Simulation summary

Ru2Sc2La2KAs2O5 in I4/mmm was studied in DFT-r2SCAN, where its V/N equals 16.1 Å^3/atom.

FeW2V2B4 in C2/m was studied in DFT-r2SCAN, where its V/N equals 9.8 Å^3/atom.

Within r2SCANh, NbInO3 in R3m is found to have a V/N of 14.9 Å^3/atom.

Within r2SCAN+U, Cr3In3Fe2Hg4O16 in R-3m is found to have a V/N of 12.8 Å^3/atom.